Simulation summary

Li2BPDC (space group P2_1/c)
functional: r2SCAN+rVV10
electron density of states mass: 6.6 m_e
effective density of conduction states at 300 K: 4.2e+20 per cm³
distance to the next conduction band: 0.00 eV
hole mass: 9.6 m_e
hole density of states mass: 7.8 m_e
effective density of valence states at 300 K: 5.4e+20 per cm³

TiIr2Ga2 (space group Pmmn)
functional: r2SCAN meta-GGA
mean Bader basin volume (Ti): 9.5 Å³
mean Bader basin volume (Ir): 21.8 Å³
mean Bader basin volume (Ga): 13.5 Å³

Y5Mg4Cu (space group P4/mmm)
functional: r2SCAN meta-GGA
field gradient Vzz (Cu): -0.91 ×10²¹ V/m²
field gradient's asymmetry (Cu): 0.00
quadrupole coupling size (Cu): 4.87 MHz
highest NQR line (Cu): 2.43 MHz

Tl2Co(H2P2O7)2·2H2O (space group P-1)
functional: HSE06 hybrid DFT
calculated least direct gap: 5.05 eV
calculated band gap with spin-orbit coupling: 5.03 eV